According to ωB97M-V//ωB97X-D3(BJ), gas-phase negative ion formation via e⁻ + IrHF → IrF⁻ + H (remark: not checked against measurements; a ground state's spin is unsure) has a thermochemical threshold at 0 K of 1.24 eV.
At the B2GP-PLYP-D3(BJ)//ωB97X-D3(BJ) level, ion-pair production in the gas phase (e + HCN → H⁺ + CN⁻ + e) (parent molecule: hydrogen cyanide) (remark: not checked against measurements) shows a thermochemical threshold at 0 K of 15.09 eV.
At the ωB97M-V//ωB97X-D3(BJ) level, the gas-phase dissociative ionization e⁻ + InH2(OiPr) → InH(OiPr)⁺ + H + 2 e⁻ (remark: not checked against measurements) shows a thermochemical threshold at 0 K of 9.66 eV.
According to PBE0-D3(BJ)//ωB97X-D3(BJ), the reaction MoOBr(g) + e⁻ → MoO⁺(g) + Br(g) + 2e⁻ (remark: not checked against measurements; a ground state's spin is unsure) has a thermochemical threshold at 0 K of 11.69 eV.